Computed values

fcc palladium, substitutional Ir atom (IrPd), 1/27 substitution by LAK (remark: doubtful: it includes the strain energy of another functional's geometry) → substitution energy 0.70 eV
(110)-oriented zinc-blende aluminum phosphide surface, 11.7-Å-thick slab by PET-MAD-S 1.6 (machine-learned potential) → surface energy 1.00 J/m2